[scalar-relativistic CCSD(T)] pair of neutral Mg and Zn atoms in vacuum, lowest electronic state found, relative to the separate atoms (remark: not checked against measurements): interaction energy (0.2 Å apart) = 6885.4 eV, interaction energy (0.25 Å apart) = 4389.7 eV, interaction energy (0.3 Å apart) = 2870.4 eV, interaction energy (0.35 Å apart) = 1942.2 eV, interaction energy (0.4 Å apart) = 1357.9 eV, interaction energy (0.45 Å apart) = 974.9 eV
[scalar-relativistic MP2] pair of neutral Ir and Tl atoms in vacuum, lowest electronic state found, relative to the separate atoms (remark: not checked against measurements; lacks spin-orbit coupling, which matters here): interaction energy (2.4 Å apart) = -2.190 eV
[scalar-relativistic PBE0] pair of neutral Al and Mo atoms in vacuum, lowest electronic state found, relative to the separate atoms (remark: not checked against measurements): interaction energy (1.8 Å apart) = 2.692 eV, interaction energy (2 Å apart) = 0.558 eV, interaction energy (2.2 Å apart) = -0.580 eV, interaction energy (2.4 Å apart) = -0.966 eV
[scalar-relativistic Hartree-Fock] an isolated pair of neutral V and Ta atoms, lowest electronic state found, relative to the separate atoms (remark: not checked against measurements; lacks spin-orbit coupling, which matters here): interaction energy (1.6 Å apart) = 9.219 eV, interaction energy (1.8 Å apart) = 4.681 eV, interaction energy (2 Å apart) = 2.657 eV
[scalar-relativistic CCSD(T)] pair of neutral Zr and Os atoms in vacuum, lowest electronic state found, relative to the separate atoms (remark: not checked against measurements; lacks spin-orbit coupling, which matters here): interaction energy (1.1 Å apart) = 133.3 eV, interaction energy (1.2 Å apart) = 78.71 eV, interaction energy (1.6 Å apart) = 3.222 eV, interaction energy (1.8 Å apart) = -3.927 eV, interaction energy (2 Å apart) = -5.730 eV
[scalar-relativistic r2SCAN] pair of neutral Ti and Se atoms in vacuum, lowest electronic state found, relative to the separate atoms (remark: not checked against measurements; r2SCAN's free Ti atom has a configuration that isn't the lowest in CCSD(T)): interaction energy (1.5 Å apart) = 10.00 eV, interaction energy (1.6 Å apart) = 4.530 eV, interaction energy (1.8 Å apart) = -1.579 eV, interaction energy (2 Å apart) = -3.986 eV
[scalar-relativistic r2SCAN] an isolated pair of neutral Sn and Sb atoms, lowest electronic state found, relative to the separate atoms (remark: not checked against measurements): interaction energy (0.8 Å apart) = 727.7 eV, interaction energy (0.9 Å apart) = 465.2 eV, interaction energy (1 Å apart) = 295.1 eV, interaction energy (1.1 Å apart) = 187.6 eV, interaction energy (1.2 Å apart) = 120.3 eV, interaction energy (1.3 Å apart) = 77.97 eV
[scalar-relativistic LDA] pair of neutral Sr and Zr atoms in vacuum, lowest electronic state found, relative to the separate atoms (remark: not checked against measurements): interaction energy (0.3 Å apart) = 9461.8 eV, interaction energy (0.35 Å apart) = 6309.4 eV, interaction energy (0.4 Å apart) = 4427.9 eV, interaction energy (0.45 Å apart) = 3229.2 eV, interaction energy (0.5 Å apart) = 2310.6 eV, interaction energy (0.6 Å apart) = 1255.6 eV
[scalar-relativistic CCSD(T)] an isolated pair of neutral Na and Pb atoms, lowest electronic state found, relative to the separate atoms (remark: not checked against measurements; lacks spin-orbit coupling, which matters here): interaction energy (1.5 Å apart) = 15.45 eV, interaction energy (1.6 Å apart) = 10.61 eV, interaction energy (1.8 Å apart) = 4.882 eV, interaction energy (2 Å apart) = 1.924 eV, interaction energy (2.2 Å apart) = 0.342 eV, interaction energy (2.4 Å apart) = -0.490 eV
[scalar-relativistic CCSD(T)] an isolated pair of neutral Ne and As atoms, lowest electronic state found, relative to the separate atoms (remark: not checked against measurements): interaction energy (2.8 Å apart) = 0.154 eV, interaction energy (3 Å apart) = 0.079 eV, interaction energy (3.25 Å apart) = 0.035 eV
[scalar-relativistic MP2] pair of neutral C and Ca atoms in vacuum, lowest electronic state found, relative to the separate atoms (remark: not checked against measurements): interaction energy (0.1 Å apart) = 8948.5 eV, interaction energy (0.125 Å apart) = 6295.8 eV, interaction energy (0.15 Å apart) = 4660.9 eV, interaction energy (0.2 Å apart) = 2784.0 eV, interaction energy (0.25 Å apart) = 1767.4 eV, interaction energy (0.3 Å apart) = 1173.1 eV
[scalar-relativistic ωB97M-V] pair of neutral Ar and Re atoms in vacuum, lowest electronic state found, relative to the separate atoms (remark: not checked against measurements): interaction energy (0.3 Å apart) = 7812.4 eV, interaction energy (0.35 Å apart) = 5226.7 eV, interaction energy (0.4 Å apart) = 3608.8 eV, interaction energy (0.45 Å apart) = 2537.9 eV, interaction energy (0.5 Å apart) = 1823.7 eV, interaction energy (0.6 Å apart) = 1010.0 eV
[scalar-relativistic Hartree-Fock] pair of neutral He and W atoms in vacuum, lowest electronic state found, relative to the separate atoms (remark: not checked against measurements): interaction energy (0.1 Å apart) = 9149.4 eV, interaction energy (0.125 Å apart) = 6257.9 eV, interaction energy (0.15 Å apart) = 4475.9 eV, interaction energy (0.2 Å apart) = 2481.7 eV, interaction energy (0.25 Å apart) = 1503.7 eV, interaction energy (0.3 Å apart) = 981.0 eV
[scalar-relativistic Hartree-Fock] pair of neutral Re atoms in vacuum, lowest electronic state found, relative to the separate atoms (remark: not checked against measurements): interaction energy (0.45 Å apart) = 7424.0 eV, interaction energy (0.5 Å apart) = 5219.0 eV, interaction energy (0.6 Å apart) = 2630.6 eV, interaction energy (0.7 Å apart) = 1425.9 eV, interaction energy (0.8 Å apart) = 809.2 eV, interaction energy (0.9 Å apart) = 472.1 eV
[scalar-relativistic PBE0] pair of neutral Fe and W atoms in vacuum, lowest electronic state found, relative to the separate atoms (remark: not checked against measurements; lacks spin-orbit coupling, which matters here): interaction energy (1.6 Å apart) = 2.962 eV, interaction energy (1.8 Å apart) = 0.091 eV, interaction energy (2 Å apart) = -0.934 eV
[scalar-relativistic PBE0] pair of neutral Be and Co atoms in vacuum, lowest electronic state found, relative to the separate atoms (remark: not checked against measurements): interaction energy (0.1 Å apart) = 7789.3 eV, interaction energy (0.125 Å apart) = 5446.8 eV, interaction energy (0.15 Å apart) = 3987.6 eV, interaction energy (0.2 Å apart) = 2303.1 eV, interaction energy (0.25 Å apart) = 1416.6 eV, interaction energy (0.3 Å apart) = 917.7 eV
[scalar-relativistic Hartree-Fock] an isolated pair of neutral Ca and Te atoms, lowest electronic state found, relative to the separate atoms (remark: not checked against measurements): interaction energy (1.2 Å apart) = 89.53 eV, interaction energy (1.3 Å apart) = 62.34 eV, interaction energy (1.4 Å apart) = 44.06 eV, interaction energy (1.5 Å apart) = 31.23 eV, interaction energy (1.6 Å apart) = 22.36 eV, interaction energy (1.8 Å apart) = 11.10 eV
[scalar-relativistic r2SCAN] pair of neutral Co and In atoms in vacuum, lowest electronic state found, relative to the separate atoms (remark: not checked against measurements; r2SCAN's free Co atom has a configuration that isn't the lowest in CCSD(T)): interaction energy (1.6 Å apart) = 9.557 eV, interaction energy (1.8 Å apart) = 2.809 eV, interaction energy (2 Å apart) = -0.111 eV, interaction energy (2.2 Å apart) = -1.491 eV
[scalar-relativistic Hartree-Fock] pair of neutral Rb and Sb atoms in vacuum, lowest electronic state found, relative to the separate atoms (remark: not checked against measurements): interaction energy (0.7 Å apart) = 967.6 eV, interaction energy (0.8 Å apart) = 589.3 eV, interaction energy (0.9 Å apart) = 368.6 eV, interaction energy (1 Å apart) = 240.7 eV, interaction energy (1.1 Å apart) = 163.0 eV, interaction energy (1.2 Å apart) = 113.1 eV
[scalar-relativistic ωB97M-V] an isolated pair of neutral Ni and Y atoms, lowest electronic state found, relative to the separate atoms (remark: not checked against measurements): interaction energy (2 Å apart) = -1.348 eV
[scalar-relativistic CCSD(T)] pair of neutral C and Lu atoms in vacuum, lowest electronic state found, relative to the separate atoms (remark: not checked against measurements): interaction energy (0.6 Å apart) = 360.8 eV, interaction energy (0.7 Å apart) = 207.2 eV, interaction energy (0.8 Å apart) = 119.2 eV, interaction energy (0.9 Å apart) = 68.46 eV, interaction energy (1 Å apart) = 39.48 eV, interaction energy (1.1 Å apart) = 22.83 eV
[scalar-relativistic MP2] pair of neutral As and Sr atoms in vacuum, lowest electronic state found, relative to the separate atoms (remark: not checked against measurements): interaction energy (0.9 Å apart) = 241.0 eV, interaction energy (1 Å apart) = 159.7 eV, interaction energy (1.1 Å apart) = 107.3 eV, interaction energy (1.2 Å apart) = 72.08 eV, interaction energy (1.3 Å apart) = 48.51 eV, interaction energy (1.4 Å apart) = 32.79 eV
[scalar-relativistic Hartree-Fock] an isolated pair of neutral Kr and Ir atoms, lowest electronic state found, relative to the separate atoms (remark: not checked against measurements; lacks spin-orbit coupling, which matters here): interaction energy (1.1 Å apart) = 147.6 eV, interaction energy (1.2 Å apart) = 95.17 eV, interaction energy (1.3 Å apart) = 62.32 eV, interaction energy (1.4 Å apart) = 41.33 eV, interaction energy (1.5 Å apart) = 27.73 eV, interaction energy (1.6 Å apart) = 18.82 eV
[scalar-relativistic r2SCAN] pair of neutral C and W atoms in vacuum, lowest electronic state found, relative to the separate atoms (remark: not checked against measurements): interaction energy (0.2 Å apart) = 7058.3 eV, interaction energy (0.25 Å apart) = 4297.5 eV, interaction energy (0.3 Å apart) = 2800.3 eV, interaction energy (0.35 Å apart) = 1889.9 eV, interaction energy (0.4 Å apart) = 1307.1 eV, interaction energy (0.45 Å apart) = 927.4 eV
[scalar-relativistic CCSD(T)] pair of neutral C and Hf atoms in vacuum, lowest electronic state found, relative to the separate atoms (remark: not checked against measurements; lacks spin-orbit coupling, which matters here; less sure, as one determinant describes the pair poorly): interaction energy (1.1 Å apart) = 21.91 eV
[scalar-relativistic r2SCAN] pair of neutral Ca and Rh atoms in vacuum, lowest electronic state found, relative to the separate atoms (remark: not checked against measurements): interaction energy (2 Å apart) = -2.278 eV
[scalar-relativistic MP2] an isolated pair of neutral Mg and Ar atoms, lowest electronic state found, relative to the separate atoms (remark: not checked against measurements): interaction energy (0.9 Å apart) = 94.58 eV, interaction energy (1 Å apart) = 67.83 eV, interaction energy (1.1 Å apart) = 48.42 eV, interaction energy (1.2 Å apart) = 33.87 eV, interaction energy (1.3 Å apart) = 23.34 eV, interaction energy (1.4 Å apart) = 16.01 eV
[scalar-relativistic PBE0] pair of neutral C and Kr atoms in vacuum, lowest electronic state found, relative to the separate atoms (remark: not checked against measurements): interaction energy (0.125 Å apart) = 10185.6 eV, interaction energy (0.15 Å apart) = 7340.4 eV, interaction energy (0.2 Å apart) = 4223.7 eV, interaction energy (0.25 Å apart) = 2711.0 eV, interaction energy (0.3 Å apart) = 1859.1 eV, interaction energy (0.35 Å apart) = 1288.1 eV
[scalar-relativistic MP2] pair of neutral Br and Kr atoms in vacuum, lowest electronic state found, relative to the separate atoms (remark: not checked against measurements): interaction energy (1.2 Å apart) = 78.01 eV, interaction energy (1.3 Å apart) = 53.29 eV, interaction energy (1.4 Å apart) = 36.80 eV, interaction energy (1.5 Å apart) = 25.89 eV, interaction energy (1.6 Å apart) = 18.73 eV, interaction energy (1.8 Å apart) = 9.477 eV
[scalar-relativistic PBE0] pair of neutral Co and As atoms in vacuum, lowest electronic state found, relative to the separate atoms (remark: not checked against measurements): interaction energy (0.25 Å apart) = 9238.6 eV, interaction energy (0.3 Å apart) = 6041.9 eV, interaction energy (0.35 Å apart) = 4097.7 eV, interaction energy (0.4 Å apart) = 2763.2 eV, interaction energy (0.45 Å apart) = 1925.6 eV, interaction energy (0.5 Å apart) = 1388.6 eV
[scalar-relativistic CCSD(T)] pair of neutral He and B atoms in vacuum, lowest electronic state found, relative to the separate atoms (remark: not checked against measurements): interaction energy (0.05 Å apart) = 2223.4 eV, interaction energy (0.07 Å apart) = 1445.7 eV, interaction energy (0.1 Å apart) = 892.4 eV, interaction energy (0.125 Å apart) = 650.6 eV, interaction energy (0.15 Å apart) = 497.6 eV, interaction energy (0.2 Å apart) = 318.3 eV
[scalar-relativistic PBE0] pair of neutral Al and Te atoms in vacuum, lowest electronic state found, relative to the separate atoms (remark: not checked against measurements): interaction energy (1.8 Å apart) = 1.747 eV, interaction energy (2 Å apart) = -1.651 eV, interaction energy (2.2 Å apart) = -2.943 eV